DFT results

r²SCAN+rVV10 gives polar orthorhombic Hf$_{0.5}$Zr$_{0.5}$O$_{2}$ (space group Pca2₁) ((111) film, in-plane biaxial strain +3%, a single quasi-random Hf$_{16}$Zr$_{16}$O$_{64}$ configuration) a mean Bader charge of Hf of 2.74 e, a mean Bader charge of Zr of 2.69 e and a mean Bader charge of O of -1.36 e.